DFT-PBE gives TiSi3C4 (11-20) (space group P3m1, no. 156) (slab thickness = 4.7 Å) a WF of 4.65 eV.
revPBE+D3(BJ) gives the (010) surface of Ba2Bi3 (space group Immm) (3.9 Å film) a WF of 4.11 eV.
DFT-PBE predicts that Zr2NbN3 (0 1 0) (space group Immm, no. 71) (slab thickness = 4.5 Å) has a WF of 2.63 eV.
DFT-PBEsol gives a (10-10) slab of PdCrSb2 (thickness ~7 Å, Si replacing the outermost Sb atoms) a WF of 4.50 eV.
r²SCAN+D3(BJ) predicts that a (001) slab of MgCuAl2 (thickness ~7 Å, Tl replacing the outermost Al atoms) has a WF of 4.25 eV.
DFT-r2SCAN predicts that a (100) slab of LiAl3 (ca. 10 Å thick) has a WF of 4.11 eV.
vdW-DF-cx gives tetrapalladium sulfide (1 0 0) (space group P-42_1c, no. 114) (slab thickness = 10.4 Å) a WF of 4.76 eV.
WC gives niobium monophosphide (1 1 0) (space group I4_1md, no. 109) (slab thickness = 8.2 Å) a WF of 3.99 eV.
DFT-PBE predicts that the (11-20) surface of CoCuAl (space group P3m1) (6.7 Å film) has a WF of 4.35 eV.
DFT-PBEsol predicts that the (001) surface of rutile NiF2 (space group P42/mnm) (4.6 Å film) (remark: doubtful) has a WF of 5.44 eV.
vdW-DF-C09 predicts that Vac_Se (q = 0) (site 3 of 4) in a sheet of GeSb2Se4 (calculated in a cell of 28 atoms) (remark: doubtful) has a WF of 4.87 eV.
DFT-PBE gives dimagnesium silicide (1 1 0) (space group Fm-3m, no. 225) (slab thickness = 6.7 Å) a WF of 4.07 eV.